1. monoclinic Cr5KS8 [C2/m]: r2SCAN electron effective mass 2.00 mₑ
2. Cr3CoNi12 [P4/mmm]: r²SCAN + SOC Co orbital magnetic moment (spin quantization axis along c) 0.067 μ_B, cobalt orbital moment m_orb for S ∥ a 0.076 μ_B
3. Sr2Rh4PdSb3 [P-4m2]: r2SCAN DOS at the Fermi level 0.79 per eV per atom
4. orthorhombic In4CuBa [Cmcm]: r2SCAN volume per atom 25.7 Å^3/atom